Calculated properties

rhombohedral CuS₃ScZn [R3m]; HSE06 hybrid DFT; theoretical VBM–CBM gap 2.0 eV
triclinic BiGdO₁₈PV₅ [P1]; HSE06 hybrid DFT; theoretical VBM–CBM gap 4.0 eV
(01-1) triclinic InO₄V surface [P-1]; r2SCAN meta-GGA; adsorption energy of intact H₂ (r²SCAN) -0.21 eV
rhombohedral HNSi [R3m]; HSE06 hybrid DFT; theoretical direct gap E_g^dir 5.72 eV
tetragonal As₂Ba₅NaO [I4/mcm], face: (0 0 1); r2SCAN+rVV10, with faces that a learned potential relaxed and DFT didn't; nanoparticle formation energy ΔE_f at a size of 5 nm, using slab models relaxed only with a machine-learned interatomic potential -1.193 eV per atom
cubic Ge₂₀Hg₃Si₃ [Pm-3n]; r2SCAN meta-GGA; ρ_calc 6.03 g/cc; energy of cohesion 3.53 eV per atom
tetragonal ordered Mg₀.₂₅Cd₀.₅Zn₀.₂₅Te [I-4]; r2SCAN meta-GGA; G 16 GPa; modulus of elasticity 43 GPa
monoclinic DyNa₂O₆Re [P2₁/c]; r2SCAN meta-GGA (remark: 4f levels left out); theoretical VBM–CBM gap 2.2 eV